Simulation summary

Compound, Space group, Case, Functional, Remark, Result, observed
w-BN, P63mc, "Cr substituting for B, 1 in 24", r2SCAN, -, lattice parameter a 2.586 Å; lattice constant c 4.234 Å; average distance from the impurity site to the 4 nearest atoms 1.851 Å; change in average atomic volume 3.686 %, -
Ag2CuAsO4, P1, "Hg substituting for Ag (8-fold site), 1 in 10", r2SCAN, -, lattice parameter a 5.182 Å; lattice parameter b 5.136 Å; lattice constant c 5.237 Å; average distance from the impurity site to the 8 nearest atoms 2.862 Å; change in average atomic volume 0.023 %, -
orthorhombic GeSe, -, "point defect Br_Se, 1 in 16", rVV10, doubtful, substitutional energy 0.05 eV, -
Co3Ir6ScZr2, "C2/m, No. 12", -, PBEsol, -, average DOS within approximately ±0.4 eV of the Fermi level 1.082 states/eV per atom; spin polarization P close to the Fermi level -9.14 %; shear modulus (VRH average) 126.9 GPa; E_VRH 326.4 GPa; highest Gamma-point phonon wavenumber of the calculated cell 293.2 cm^-1; max. atomic spin moment m_s 0.280 Bohr magnetons, -
BaSO4, Pnma, "(001) surface, 3.6 Å film", vdW-DF3-opt2, -, conduction band minimum below the vacuum level 2.47 eV, -
LiO6RuSr2, "I4/m, No. 87", -, r2SCAN, -, volume 11.9 Å^3/atom, -
AsNb10Sn3Ta2, "Pmmm, No. 47", "point defect Pb_Sn (next to 10 Nb and 2 Ta), 1 in 6", r2SCAN+SOC, -, substitutional energy 1.05 eV, -
FeHf3Ru4, "P4/mmm, No. 123", "neutral point defect Hf_Fe, 32-atom cell", PBEsol+DMFT, -, largest local d moment surviving at long times in the paramagnet 2.945 Bohr magnetons; highest instantaneous on-site magnetic moment of the d electrons 3.101 Bohr magnetons, -
Rh3Cu3S8, R-3m, -, PBEsol+DMFT, -, largest local d moment surviving at long times in the paramagnet 0.070 Bohr magnetons; highest instantaneous on-site magnetic moment of the d electrons 1.207 Bohr magnetons, -
BaO4U, "Pbcm, No. 57", -, r2SCAN, -, formation enthalpy -3.45 eV atom⁻¹, "formation enthalpy -1988.2 kJ/mol, or -3.4344 eV/atom (298 K)"
Ni2Ti, "P6_3/mmc, No. 194", -, r2SCAN+rVV10, -, volume 12.1 Å^3/atom, -
CdPb2SeTe2, "P3m1, No. 156", -, BLYP, -, directionally averaged hole effective mass (harmonic mean) 0.634 m0, -
CrLa2O6Zn, "R-3, No. 148", -, PBEsol+DMFT, -, largest local d moment surviving at long times in the paramagnet 1.956 Bohr magnetons; highest instantaneous on-site magnetic moment of the d electrons 2.297 Bohr magnetons, -
MoTa3W3, "R3m, No. 160", "(11-20) facet, 11.3 Å film", MACE-MPA-0 (machine-learned potential), -, surface energy σ 2.94 J/m^2, -
BaF6V2, "P-31m, No. 162", "neutral point defect H_i, 27-atom cell", r2SCAN, not the ground state, total magnetic moment per cell 17 Bohr magnetons; max. atomic spin moment m_s 2.329 Bohr magnetons, -
FeLiNbSn, "F-43m, No. 216", -, r2SCAN+rVV10, -, computed band-gap energy 0.82 eV, -